- KLiB2O4 (I-4): LDA (remark: doubtful: it includes the strain energy of another functional's geometry) energy of mixing from KBO2 and LiBO2 in the I-42d structure 161.3 meV/atom